formula & symmetry & case & theory & remark & result \\
\hline
zinc-blende SiC & - & silicon-site copper & r²SCAN with HSE06 band edges & less sure for a partly filled d or f shell; this method missed its lab check & transition level above valence band (0/-1) 1.59 eV; transition level below conduction band (0/-1) 0.64 eV \\
a free-standing (101) film of 6 cation layers cut from polar orthorhombic (Pca21) ZrO2 & - & polar axis c, with 1 × (F⁻ added on the positive face and O replaced by F on the negative face) per 37 Å² cell & r²SCAN+rVV10 & not checked against measurements & surface energy (mean of both faces, relative to the crystal and free HF and H2O at 0 K) 1.2 J/m2; energy relative to the bulk monoclinic (P21/c) phase and free HF and H2O at 0 K 504.3 meV per cation; energy of the crystal that it was cut from relative to the bulk monoclinic (P21/c) phase 34.8 meV per cation; energy change from the bare film (per pair of charges put on the faces, taking up HF and giving off H2O, negative if favorable) -3.872 eV; vacuum level at the polarization's positive face minus that at its negative face -0.77 eV; change in ionisation energy from the bare film (from the bulk band edge, mean of both faces) 0.76 eV \\
gaseous GaMe2Et & - & name: ethyldimethylgallium & ωB97M-V//ωB97X-D3(BJ) & not checked against measurements; the ion is at best metastable & adiabatic electron affinity -0.17 eV; anion vertical detachment energy 0.61 eV \\
reaction MoCp(CO)2(NO)* → Mo(cyclo[CCHCHCHCH])(CO)2(NO)* + H* on Mo(110) precovered with 4.6 H per nm² & - & in-plane cell area 1.75 nm² & harmonic transition-state theory on RPBE//rev-vdW-DF2 & the barrier may be too high, as the path starts above the reactants' lowest state; may be too fast, as any rise to the separated fragments isn't counted & log10 of the forward rate constant in s⁻¹ (200 °C) -0.8; log10 of the forward rate constant in s⁻¹ (300 °C) 1.8; log10 of the forward rate constant in s⁻¹ (400 °C) 3.6; log10 of the reaction probability per collision from the gas (300 °C, if the layer doesn't block it) 0.0 \\
In-Ga-Zn oxide (amorphous, 3:1:1 metal atomic ratio) & - & In atom (bonded to 5 O; 3.87 Å from the defect) at an O vacancy (charge +2; the missing O was bonded to 3 In; nearest metals In at 2.6 Å, In at 2.6 Å, In at 2.7 Å, In at 3.1 Å and In at 3.5 Å) & LAK on r²SCAN geometries & such values missed their lab check, which had only other elements; a learned potential made the glass & quadrupole coupling C_Q of ¹¹⁵In -140 MHz \\
amorphous form of AlF$_3$ & - & reaction Al* + 3 F* + 3 SiBr4(g) → Al vacancy + AlBr3(g) + 3 SiFBr3(g) at a top Al atom (originally bonded to 5 F), surface area of 1.39 nm² per cell & rev-vdW-DF2//r²SCAN+rVV10 & r2SCAN+rVV10 missed its lab check on which materials etch; one site of one small amorphous model & overall reaction energy per atom removed 2.98 eV \\
Si-for-Ni substitution at the (011) twin interface in MnP-type NiSi & - & Ni site at 2.7 Å from the GB plane, 1 antisite/0.66 nm² & r2SCAN & not checked against measurements & segregation energy from a substitutional site in bulk NiSi (negative if bound) -0.20 eV \\
the reaction CH2NHC* → CHNHC* + H* on Ni(111) & - & - & rev-vdW-DF2 & this method missed its lab check & activation barrier from the adsorbed reactant 0.72 eV \\
extra H atom at an interstitial site in an amorphous HfO$_2$ stack between TaN(001) electrodes, O-enriched by 4.8 per nm² & - & depth in electrode 3.2 Å (from interface 1), sheet density 8.0×10¹³ cm⁻² & r2SCAN & one site in one model; includes a wider rearrangement of the stack; not checked against measurements & formation energy at the electrode's Fermi level (against H2 molecules) 0.62 eV \\
O-vacancy defect near the interface of an amorphous Al$_2$O$_3$ film on amorphous SiO$_2$ & - & d$_{int}$ = 2.1 Å (in a-Al$_2$O$_3$, from interface #1) & HSE06 & one site in one model; a metastable level; this method missed its lab check & transition level above valence band of amorphous Al2O3 (+1/0) 3.36 eV \\
H-covered, 2×2-reconstructed In$_{0.5}$Ga$_{0.5}$P(001) surface & - & reaction GaCH3(g) + H* → GaH(CH3)* (insertion in a surface bond) at a surface P atom, a single H on every dimer, surface cell of 1.28 nm² & rev-vdW-DF2//r²SCAN+rVV10 & not checked against measurements; one random arrangement of the alloy & activation barrier (from the adsorbed state) 0.53 eV; transition-state energy (relative to the separated reactants) -0.20 eV; reverse barrier 1.12 eV \\
alpha-quartz SiO$_2$ & P3$_2$21, trigonal & silicon-site antimony, charge 0, spin 1/2, about C1 symmetry, nucleus: Sb with 4 O at 1.90 to 1.99 Å, part of the defect and with the most spin & PBEsol on HSE06 geometries & the isotropic part lacks core polarization; in a test radical the isotropic part was over 25% off the all-electron value & isotropic ¹²¹Sb hyperfine coupling a 9352 MHz; axial ¹²¹Sb hyperfine coupling b (A∥ = a + 2b) 106 MHz \\
gas-phase dissociative ionization e⁻ + Al(NEtMe2) → Al⁺ + NEtMe2 + 2 e⁻ & - & - & r²SCAN-D4//ωB97X-D3(BJ) & not checked against measurements & thermochemical threshold energy at 0 K 6.88 eV \\
gas-phase reaction Ga(CF3)Cl2 → Ga(CF3)Cl + Cl & - & - & PBE0-D3(BJ) & not checked against measurements & bond dissociation enthalpy at 298 K 404.0 kJ/mol; reaction entropy at 298 K and 1 bar 130 J/(mol K) \\
gaseous Co(NH2NH)(acac) & - & acac: acetylacetonate & ωB97X-D3(BJ) & a ground state's spin is unsure & dipole moment 1.34 D \\
Si(100)(2×1) with 0.5 ML OH and 0.5 ML H paired on each dimer, with OH confined to one side of the row & - & Hf atom (in C12H33HfN4; bonded to 4 N, and to O of the surface) of reacted Hf(NEtMe)4 (turned into C12H33HfN4 (with H from the slab, on O)), θ = 0.42 nm⁻² & PBEsol ΔSCF on r²SCAN+rVV10 geometries & not checked against measurements; other products may be lower; less sure, as electrons probably drifted into a level that the hole pulls down; less sure for a transition metal in a compound & core-level Hf 4f7/2 binding-energy shift (relative to Hf bonded to 4 N in gaseous Hf(NEtMe)4) -0.14 eV \\
bare C54-TiSi2(001) & - & reaction aniline → NHPh* + H* (by N-H scission, with further changes of bonds), 1.57 nm² cell & rev-vdW-DF2//r²SCAN+rVV10 & r2SCAN+rVV10 missed its lab check on barriers; includes a rearrangement of the surface; other bonds change too; the slab has a lower form & activation barrier (from the adsorbed state) 0.96 eV \\
polar orthorhombic (Pca21) Hf0.5Zr0.5O2 with Al on 3.12% of the cation sites and Ta on 3.12% of the cation sites & - & stress-free, one quasi-random Hf15Zr15AlTaO64 cell, uniform polarization reversal with oxygen crossing the cation planes, through Pbcm & r2SCAN & not checked against measurements & switching barrier 159.7 meV per formula unit; energy of the reversed state relative to the start, with the dopants left in place -1.3 meV per formula unit; spontaneous polarization (half the charge switched along c) 72.1 μC/cm² \\
HfZrO$_4$ & P2$_1$, monoclinic & hafnium-site magnesium, ordered alloy & r²SCAN with HSE06 band edges & - & zero phonon line (electron capture at charge 0) 4.31 eV; relaxation energy (electron capture at charge 0) 3.60 eV; mean phonon energy (electron capture at charge 0) 58 meV; lower bound on the Huang Rhys factor (electron capture at charge 0) 61.8; classical barrier to nonradiative capture (electron capture at charge 0) 0.04 eV \\
H-covered Si$_{0.75}$Ge$_{0.25}$(001)-2×1, coherently strained to Si (−1.0% in-plane strain) & - & reaction SiH4(g) + H* → SiH3* + H2(g) (exchange with a surface group; the molecule's Si atom gives one of its own H atoms to the leaving group, and takes the surface's) at a surface Si atom, A = 2.36 nm² per surface cell & transition-state theory on r²SCAN+rVV10 & not checked against measurements; one random arrangement of the alloy & log10 of the rate of crossing the barrier in s⁻¹ (from the gas at 1 Torr, per free site, 400 °C) -11.5; log10 of the rate of crossing the barrier in s⁻¹ (from the gas at 1 Torr, per free site, 600 °C) -7.7; log10 of the rate of crossing the barrier in s⁻¹ (from the gas at 1 Torr, per free site, 800 °C) -5.2; log10 of the rate of crossing the barrier in s⁻¹ (from the gas at 1 Torr, per free site, 1000 °C) -3.5 \\
reaction Cu(hfac)2* → Cu(CF3C(O)CC(CF3)O)(hfac)* + H* on Al-terminated θ-CuAl2(001) precovered with 21.9 Cu per nm² & - & 1.83 nm² cell, hfac: hexafluoroacetylacetonate & rev-vdW-DF2 & the surface itself rearranges; counts from the reactant's rearranged layer; the layer is metastable & C-H distance in the transition state (breaking bond) 1.50 Å; magnitude of the transition state's imaginary frequency (rigid slab) 1051 cm-1; zero-point correction to the forward barrier -0.20 eV \\
Ni$_2$Si(001) slab & Pnma, orthorhombic & outer planes as cut: Ni/Ni/Si/Ni at depths of 0.0/0.9/1.2/1.9 Å, axes: 5.0 × 3.7 × 7.0 Å & optB88-vdW//rev-vdW-DF2 & not checked against measurements & surface energy (at mid-range chemical potentials) 2.5 J/m2 \\
antiparallel bilayer of WS2 in AbA CbC stacking & - & stacking notation starts at the bottom, capitals mark anions & optB86b-vdW & not checked against measurements & calculated band gap 1.5 eV \\
cubic diamond (C) & - & defect pair of a substitutional silicon atom and interstitial carbon, q = -2, point group Cs & RPBE at r²SCAN's lattice & - & bond length C-C (the shortest at the defect) 1.328 Å \\
NH$_3$* + F* → NH$_2$* + HF* on Si-terminated tetragonal MoSi$_2$(112) & - & - & harmonic transition-state theory on rev-vdW-DF2 & this method missed its lab check on barriers; a lower minimum than the products' lies just after the saddle & log10 of the backward rate constant in s⁻¹ (300 °C, per site at unit coverages) 12.9 \\
non-crystalline Ta$_2$O$_5$ with 4.7 surface OH groups per square nanometer & - & bis(ethylcyclopentadienyl)ruthenium adsorbed on a full inhibitor layer of acetylacetone (enol) (bound by Hacac + OH* → C5H7O2* + H2O; 3.1 per nm²), lateral cell area 1.27 nm², under 10 Pa of gas & transition-state theory on r²SCAN+rVV10 & not checked against measurements; crowded by its periodic images; one patch of a glass that a learned potential made; the slab has a lower form; with estimated vibrations & log10 of the equilibrium fractional coverage by the intact molecule, ignoring reactions (250 °C) -6.4 \\
SrTiO$_3$ (perovskite, 4 f.u. cell, 1 Ba in place of Sr) & - & (001) film at +1% biaxial strain, space group Pm, pseudocubic axes a ≤ b, single domain at 0 K and fixed strain & LDA & the same calculation in r2SCAN+rVV10 missed its lab check; for one orientation of the dopants; the cell is polar, so this may be a frozen ferroelectric's response; omits the quantum motion that keeps real SrTiO3 non-polar & mean static permittivity 135; static permittivity normal to the film 176; static permittivity along a 111; static permittivity along b 118; static permittivity along c 176 \\
clean ruthenium (0001) surface & - & reaction Ta(NMe2)5 → C10H29N5Ta* + H* (by C-H scission; Ta(NMe2)5 = pentakis(dimethylamido)tantalum) at a full inhibitor layer of (dimethylamino)trimethylsilane (bound by SiMe3(NMe2) → SiC5H14N* + ½ H2; 1.9 per nm²), A = 1.57 nm² per cell & optB88-vdW//r²SCAN+rVV10 & not checked against measurements; the inhibitors move aside, over an unknown barrier & reaction energy (from the separated reactants to the adsorbed products) 0.00 eV \\
low-density amorphous InGaZnO$_4$ (4.75 g/cm³) & - & O atom (bonded to 1 In and 2 Ga at 1.83 to 2.11 Å), sample 7, generated by quenching, no defect introduced & LAK on r²SCAN geometries & such values missed their lab check; a learned potential made the glass & quadrupole coupling C_Q of ¹⁷O 5.44 MHz \\
Cu native-oxide surrogate, Cu$_2$O(100) with 5.6 bridging OH per square nanometer & - & reaction O-H* + RuO4 → O-RuO3(OH)*, lateral cell area 1.43 nm², under 10 Pa of gas & transition-state theory on rev-vdW-DF2//r²SCAN+rVV10 & this method missed its lab check on sticking probabilities; a lower path may exist; a structure isn't fully relaxed; an electron probably moves on adsorption; its electronic state is in doubt; the path was followed in a higher electronic state; the product can fall back, so it assumes a further step that takes 1 s & log10 of the net rate per site in s⁻¹, ignoring competing reactions (150 °C) -5.5; log10 of the net rate per site in s⁻¹, ignoring competing reactions (250 °C) -4.7; log10 of the net rate per site in s⁻¹, ignoring competing reactions (350 °C) -4.7; log10 of the net rate per site in s⁻¹, ignoring competing reactions (450 °C) -5.8 \\
amorphous In-Ga-Zn oxide (In:Ga:Zn = 1:1:2) & - & Zn atom (neighbours O at 1.88, 1.88 and 1.97 Å; nearest metal Zn at 2.84 Å; 2.76 Å from the defect) at an O vacancy (charge +2; the missing O was bonded to 1 In and 3 Zn; nearest metals In at 2.1 Å, Zn at 2.3 Å, Zn at 2.5 Å, Zn at 2.8 Å and Ga at 3.4 Å) & r2SCAN & such values missed their lab check; a learned potential made the glass & quadrupole coupling C_Q of ⁶⁷Zn 54.3 MHz; field-gradient asymmetry η 0.17 \\
gas-phase dissociation C6H6 → Ph + H & - & parent molecule: benzene & CCSD(T)//ωB97X-D3(BJ) & not checked against measurements & bond dissociation energy at 0 K 4.80 eV \\